Computed values

formula & symmetry & system & theory & remark & result & measured \\
\hline
monoclinic TaNb$_3$As$_4$O$_{20}$ & Pm & - & DFT-PBE & doubtful & harmonic average of the effective mass of holes over crystal directions 2.140 mₑ & - \\
monoclinic W$_3$Mo$_5$N$_8$ & Pm & - & DFT-r2SCAN & - & a 4.930 Å; unit cell dimension b 2.839 Å; c lattice constant 11.46 Å & - \\
hexagonal boron nitride (BN) & P-6m2 & ultrathin sheet, thickness of 2 layers & DFT-PBEsol & doubtful & electron affinity 1.6 eV & BN (cubic, F-43m): electron affinity -0.3 eV \\
TaNbO5 & P21/m & (010) surface, 7.7 Å film & HSE06@PBE & - & electron affinity 3.3 eV & - \\